With r²SCAN, we obtain for YZrGa (I4/mmm) a ΔH_f of -0.52 eV atom⁻¹. With r²SCAN, we obtain for AgZr3S6 (R-3) a ΔH_f of -1.57 eV atom⁻¹. With r²SCAN, we obtain for MnRuIrAl (F-43m) a ΔH_f of -0.66 eV atom⁻¹. With r²SCAN, we obtain for La2MnPd4As3 (P-4m2) a ΔH_f of -0.95 eV atom⁻¹. With r²SCAN, we obtain for ordered TiCuGe0.5Si0.5As (P-4m2) a ΔH_f of -0.48 eV atom⁻¹. With r²SCAN, we obtain for Ba3HfTa4O15 (Pc) a ΔH_f of -3.36 eV atom⁻¹. With r²SCAN, we obtain for PtAg5Zn6 (Immm) a ΔH_f of -0.14 eV atom⁻¹. Calculations on ordered PbZr0.6Ti0.4O3 (Cmm2) with r²SCAN yield a ΔH_f of -2.63 eV atom⁻¹. Calculations on SrCuSn3 (Cmcm) with r²SCAN yield a ΔH_f of -0.36 eV atom⁻¹. With r²SCAN, we obtain for CoSbP (P21/c) a ΔH_f of -0.31 eV atom⁻¹. Calculations on Co2Pt (Immm) with r²SCAN yield a ΔH_f of -0.05 eV atom⁻¹. With r²SCAN, we obtain for Y10Al4Ge11 (C2/m) a ΔH_f of -0.82 eV atom⁻¹. Calculations on KTl2VO4 (Pmn21) with r²SCAN+rVV10 yield a ΔH_f of -1.90 eV atom⁻¹. Experiment gives Ca(NH3)2Cl2 (phase not stated) a formation enthalpy of -1022 kJ/mol (single crystal). With r²SCAN+rVV10, we obtain for Ca(NH3)2Cl2 (Imma) a ΔH_f of -1.08 eV atom⁻¹. With r²SCAN, we obtain for Zr2PdPt3Si4 (P-4m2) a ΔH_f of -0.92 eV atom⁻¹. Calculations on Cr2Co3Ir3 (Amm2) with r²SCAN yield a ΔH_f of -0.07 eV atom⁻¹.